DFT results

SrAuBi2(100) in P4/nmm, no. 129, 9.5 Å thin film; vdW-DF3-opt1 (remark: doubtful: it includes the strain energy of another functional's geometry); E_surf: 0.58 J/m2
SiTe (silicon monotelluride) in Cmc21, no. 36, 2D sheet, 1-layer; HSE06+D3; ionization potential (IP): 4.87 eV
Hf2TiNbN4 in I-4m2, no. 119; r²SCAN; heat of formation: -1.70 eV atom⁻¹
MgIrRhAl(110) in F-43m, no. 216, 8.5 Å thin film; r²SCAN (remark: doubtful); electronic density of states near the Fermi level (within about 0.2 eV): 0.527 states/eV per atom
TiCoGe in P31m, no. 157, palladium substitutional on germanium (Pd(Ge)) (next to 3 Co and 6 Ti), substituted fraction x = 1/9; HSE06; electronic density of states near the Fermi level (within about 0.4 eV): 0.299 states/eV per atom; DOS spin polarization near EF: 10.17 %; total magnetic moment per cell: 12.42 Bohr magnetons; largest local spin magnetic moment μ_spin: 1.775 Bohr magnetons
Ti4NO in I41md, no. 109; r²SCAN; unit cell dimension a: 6.985 Å; unit-cell parameter c: 6.016 Å; calculated density: 5.011 g/cm³; mean distance to the closest neighbouring atom: 2.056 Å; smallest interatomic separation: 2.055 Å
La3NOS2 in C2/m; HSE06; cell volume per atom: 23.0 Å³ per atom
In2AlPAs2 in P3m1, no. 156, neutral indium-on-arsenic antisite defect (In(As)) (site 2 of 4), 48-atom supercell; HSE06; calculated energy gap between occupied and unoccupied states: 0.000 eV